First-principles data

[r2SCAN+U] SrFeTiP3O12 (R3c): electrons per atom (filled shells, O 2p) = 5.1, band centre from the valence band top (filled shells, O 2p) = -2.99 eV
[DFT-r2SCAN] Ga2Au3Ag2 (C2/m): electrons per atom (filled shells, Ag 4d) = 9.8, band centre from the Fermi level (filled shells, Ag 4d) = -4.91 eV, electrons per atom (filled shells, Au 5d) = 9.7, band centre from the Fermi level (filled shells, Au 5d) = -5.00 eV, electrons per atom (filled shells, Ga 4s) = 1.4, band centre from the Fermi level (filled shells, Ga 4s) = -6.73 eV